Simulation summary

Task: estimate the HISS result for an N dangling bond bonded to three Ga, close to the interface of Si$_{3}$N$_{4}$ on polar GaN faces (0.8 Å into the GaN from interface 2, the N face, (000-1), of GaN against Si3N4, total charge +1, reaction: N-H + H on an anion → bare N + H2) (remark: one path at one site in one model; a doubtful saddle; no saddle lies above both ends; a lower spin state wasn't relaxed; not checked against measurements).
Answer: energy of the transition state relative to the neutral dangling bond alone, H2 in the gas and a hole at the valence edge of GaN -0.57 eV